Calculated properties

compound  space group  system  method  remark  result
Al2Se2Te  R-3m  -  vdW-DF  -  volume per atom 26 A^3/atom
tetragonal ordered Al0.75In0.25N  I4/mmm  on the lattice of Sc3InN4  PBEsol  -  mean nearest-neighbour (NN) spacing 2.199 Å; Al-site bond length averaged over the 6 nearest neighbours 2.245 Å
PbSb2O6-type SrSb2O6  P-31m  -  HSE06@PBE  -  theoretical minimum direct energy gap 4.922 eV
cubic TiSrO3  Pm-3m  -0.75% biaxial strain in the (111) plane  PBEsol  -  strain energy Es 1.736 meV/atom; average in-plane stress (tensile positive) -2.876 GPa
cubic ordered InSb0.75P0.25  P-43m  +1.5% uniaxial strain along [110]  MACE-MPA-0+D3(BJ) (machine-learned potential)  -  lowest zone-centre optic mode frequency (negative when imaginary) 39.28 1/cm
rhombohedral ordered Ta0.5Nb0.5P  R-3m  on the lattice of TaNbAs2  optB86b-vdW  doubtful  mean Fermi speed 4.950 10⁵ m/s
Ga2Al2Sb3As  Pm  -  PBE+D3  -  theoretical band gap 0.2 eV
orthorhombic Nb5TaAs2P4  Imm2  -0.5% biaxial strain in the (001) plane  PBEsol  -  volume per atom 16 A^3/atom